When initially bare RuAl(110), after adsorbing 12.0 O per nm² (1.00 nm² cell) is calculated with r2SCAN+rVV10 (remark: a rebuilt layer, which a real surface needn't reach; r2SCAN+rVV10's magnetism here may be an artefact), the ⟨q_Bader⟩ before modification, surface Al sites taking up 1 added O is 1.72 e and the mean atoms-in-molecules (AIM) Bader charge after the modification for surface Al having 1 added O in its coordination shell is 1.89 e.
When the band of the O-H stretch of OH bonded to two Ga (one mode per cell) at the reacting site after the step O-GaMe2* + H2O → O-GaMe(OH)* + CH4 (earlier: GaMe3 binds at O-H and loses Me as CH4) on a-InGaZnO4 (6.9 OH/nm²) (cell area 1.2 nm²) is calculated with rev-vdW-DF2 (remark: not checked against measurements; one small patch, and a learned potential made the glass; the product may have lower forms), the absolute IR intensity A per cell (E-field perpendicular to the surface) is 11 km/mol.